Calculated properties

MACE-MPA-0 (machine-learned potential) gives NbSi3C4 (P3m1) a bulk elastic modulus of 171 GPa. EAM (force field) predicts that AlCo3Fe2 (P4/mmm) has a bulk elastic modulus of 152 GPa. PET-OMat-S (machine-learned potential) gives C2Ge4PbSi4Sn (Cm) a bulk elastic modulus of 76 GPa. GGA-PBEsol predicts that NTiZr (Cmmm) has a bulk elastic modulus of 201 GPa.